Calculated properties

Q: What does r2SCAN give for FeNi9Al2 [P4/mmm]?
A: The plasma frequency is 4.10 eV, the rms Fermi velocity is 4.01 ×10⁵ m/s, the resistivity times mean free path is 14.4 ×10⁻¹⁶ Ω m², the lowest plasma frequency is 3.68 eV, the highest plasma frequency is 4.29 eV and the resistivity times mean free path along best axis is 13.3 ×10⁻¹⁶ Ω m².

Task: estimate the r2SCAN result for LaNp4O12 [C2/m].
Answer: net spin moment (with spin-orbit coupling) 6.52 μB per formula unit

Task: estimate the r2SCAN result for AgNPaSb [P4/nmm].
Answer: resistivity times mean free path along worst axis 418 ×10⁻¹⁶ Ω m²

Q: What does r2SCAN+rVV10 give for C17H14S [P-1]?
A: The electron mass (at 11° from [1−1−1]) is 1.5 m_e, the electron mass (at 21° from [110]) is 4.7 m_e and the electron mass (at 17° from [1−11]) is 7.1 m_e.

Q: What does r2SCAN+U shifted to the HSE06 gap give for Br8K2PbU [P2/m]?
A: The refractive index at 589 nm (at 35° from a) is 1.75, the refractive index at 589 nm (along b) is 1.85 and the refractive index at 589 nm (at 37° from c) is 1.86.

Task: estimate the r2SCAN+rVV10 result for Sr2RhAs [Amm2].
Answer: states at the Fermi level 0.32 per eV per atom

Q: What does r2SCAN shifted to the HSE06 gap give for IrO6SrTe [P312]?
A: The refractive index at 589 nm (across c) is 2.08 and the refractive index at 589 nm (along c) is 2.07.

Task: estimate the r2SCAN result for Ga3Zn2 [C2/m].
Answer: mean Bader basin volume (Zn) 15.1 Å³ and mean Bader basin volume (Ga) 17.4 Å³